Q: What does transition-state theory on r2SCAN+rVV10 give for the reaction O-H* + MoCl5 → O-MoCl4* + HCl at a full inhibitor layer of iodoethane (bound by EtI + H* → C2H5* + HI; 4.5 per nm²), less one molecule per cell, on a-Al2O3 (7.2 OH/nm²) (1.11 nm² cell, gas at 10 Pa) (remark: not checked against measurements; one patch of a glass that a learned potential made; the slab has a lower form; with estimated vibrations)?
A: The Arrhenius parameter E_a for the rate constant from the adsorbed state at 400 °C is 0.53 eV, the lg(A/s⁻¹) for the forward reaction of the adsorbed reactant, T = 400 °C is 11.6, the log10 k_fwd (k_fwd in s⁻¹, adsorbed reactant) at 400 °C is 7.7, the log10 of the backward rate constant (s⁻¹) at 400 °C is 8.0 and the log10 of the reactive uptake coefficient at 400 °C is -4.5.

Task: estimate the transition-state theory on rev-vdW-DF2//r2SCAN+rVV10 result for the reaction O-H* + MoO2Cl2 → O-MoO2Cl* + HCl at a full inhibitor layer of methanesulfonic acid (bound by MeSO3H + OH* → CH3SO3* + H2O; 3.4 per nm²), less one molecule per cell, on a-SiO2 (4.1 OH/nm²) (1.45 nm² cell, gas at 10 Pa) (remark: not checked against measurements; one patch of a glass that a learned potential made; the slab has a lower form; with estimated vibrations).
Answer: Arrhenius parameter E_a for the rate constant from the adsorbed state at 400 °C 0.97 eV, log10 k_fwd (k_fwd in s⁻¹, adsorbed reactant) at 400 °C 4.3, log10 of the backward rate constant (s⁻¹) at 400 °C 12.8 and log10 of the reactive uptake coefficient at 400 °C -8.7

Q: What does transition-state theory on optB88-vdW//r2SCAN+rVV10 give for the reaction [C2H5O]* + Ru(PhEt)(Et-chd) → [C2H5O]Ru(PhEt)* + Et-chd (Ru(PhEt)(Et-chd) = (1-ethyl-1,4-cyclohexadiene)(ethylbenzene)ruthenium) at a full inhibitor layer of ethanol (bound by EtOH → C2H5O* + ½ H2; 5.7 per nm²) on bare Ru(0001) (1.57 nm² cell, gas at 10 Pa) (remark: not checked against measurements; from a constrained structure, not a true saddle; the products lie above the transition state; with estimated vibrations)?
A: The Arrhenius parameter E_a for the rate constant from the adsorbed state at 250 °C is 2.15 eV, the log10 k_fwd (k_fwd in s⁻¹, adsorbed reactant) at 250 °C is -5.7 and the log10 of the reactive uptake coefficient at 250 °C is -27.8.

Task: estimate the transition-state theory on r2SCAN+rVV10 result for the reaction aniline → NHPh* + H* (by N-H scission, opening one of the surface's Si-N bonds) on amorphous Si3N4 with surface densities of 4.3 NH2 and 4.3 NH per nm² (1.16 nm² cell, gas at 10 Pa) (remark: this method missed its lab check on sticking probabilities; its edge-sharing tetrahedra may be unusually reactive; one patch of a glass that a learned potential made; the adsorbed and transition states count from slightly different forms of the surface; the slab has a lower form).
Answer: Arrhenius parameter E_a for the rate constant from the adsorbed state at 250 °C 1.47 eV, lg(A/s⁻¹) for the forward reaction of the adsorbed reactant, T = 250 °C 11.9, log10 k_fwd (k_fwd in s⁻¹, adsorbed reactant) at 250 °C -2.3 and log10(forward TOF / s⁻¹) at 250 °C, without the back reaction -7.5

Q: What does transition-state theory on rev-vdW-DF2//r2SCAN+rVV10 give for the reaction HfCp2Cl2 → C10H9Cl2Hf* + H* (by C-H scission; HfCp2Cl2 = dichlorobis(cyclopentadienyl)hafnium) on clean (111) surface of copper (0.88 nm² cell, gas at 10 Pa) (remark: this method missed its lab check on sticking probabilities)?
A: The Arrhenius parameter E_a for the rate constant from the adsorbed state at 250 °C is 1.24 eV, the log10 k_fwd (k_fwd in s⁻¹, adsorbed reactant) at 250 °C is 0.1, the log10 of the backward rate constant (s⁻¹) at 250 °C is 5.5 and the log10 of the reactive uptake coefficient at 250 °C is -10.7.

Q: What does transition-state theory on HSE06-D3(BJ)//r2SCAN+rVV10 give for the reaction O-H* + HfCp(NMe2)3 → O-Hf(C5H5)(NMe2)2* + HNMe2 (HfCp(NMe2)3 = (cyclopentadienyl)tris(dimethylamido)hafnium) at a full inhibitor layer of ethanethiol (bound by EtSH + OH* → C2H5S* + H2O; 3.3 per nm²) on amorphous HfO2 with 6.7 OH per nm² (1.19 nm² cell, gas at 10 Pa) (remark: not checked against measurements; a surface atom is drawn up, over an unknown barrier; an unconfirmed saddle; one patch of a glass that a learned potential made; with estimated vibrations)?
A: The Arrhenius parameter E_a for the rate constant from the adsorbed state at 250 °C is 0.71 eV, the log10 k_fwd (k_fwd in s⁻¹, adsorbed reactant) at 250 °C is 4.0, the log10 of the backward rate constant (s⁻¹) at 250 °C is 7.6 and the log10 of the reactive uptake coefficient at 250 °C is -6.5.

Task: estimate the transition-state theory on rev-vdW-DF2//r2SCAN+rVV10 result for the reaction HfCl4 → HfCl3* + Cl* at a full inhibitor layer of C6H6 (bound by C6H6 → C6H5* + ½ H2; 2.7 per nm²), less one molecule per cell, on clean (110) surface of tungsten (1.48 nm² cell, gas at 10 Pa) (remark: not checked against measurements; from a constrained structure, not a true saddle; with estimated vibrations).
Answer: Arrhenius parameter E_a for the rate constant from the adsorbed state at 250 °C 0.04 eV, log10 k_fwd (k_fwd in s⁻¹, adsorbed reactant) at 250 °C 12.8 and log10(forward TOF / s⁻¹) at 250 °C, without the back reaction 4.1